DFT results

DD-r2SCANH+SOC predicts that Sr3Ca3SiS8 (R-3m) has a calculated min. direct gap of 2.801 eV.